{"compound": "amorphous indium gallium zinc oxide with an atomic ratio of In:Ga:Zn = 1:3:2", "system": "nearest metal to an H on metal at an O vacancy holding two H (charge 0)", "method": "HSE06 ΔSCF on r2SCAN geometries", "remark": "not checked against measurements; a learned potential made the glass; some sites aren't minima in HSE06; some sites include a lasting rearrangement of the glass", "average Ga 2p binding energy shift for 10 sites occupied by Ga, with respect to the Ga average in the defect-free film [eV]": 0.06, "lowest Ga 2p binding energy shift among 10 Ga sites with respect to the Ga average in the defect-free film [eV]": -0.42, "Ga 2p chemical shift with respect to the average Ga 2p binding energy in the defect-free film, highest of 10 sites where that atom is gallium [eV]": 0.55, "1σ spread of the Ga 2p core-level binding-energy shift over 10 sites where that atom is Ga [eV]": 0.32}
{"compound": "Ga₂O₃ in the amorphous phase", "system": "Ga atom (neighbours O at 1.84, 1.88 and 1.98 Å; H at 1.61 and 1.78 Å; nearest metal Ga at 3.06 Å; 1.58 Å from the defect) at an O vacancy holding two H (charge 0; as two H on metals; the missing O was bonded to 3 Ga; nearest metals Ga at 1.6 Å, Ga at 2.0 Å, Ga at 2.1 Å, Ga at 3.0 Å and Ga at 3.6 Å)", "method": "r2SCAN ΔSCF", "remark": "not checked against measurements; a learned potential made the glass", "core-electron binding energy shift ΔCEBE of Ga 2p from the Ga mean in the defect-free film [eV]": -0.14}